DFT results

Formula, Symmetry, Method, Shear modulus G [GPa], Young's modulus E [GPa]
NbGe, P213, r2SCAN, 84, 216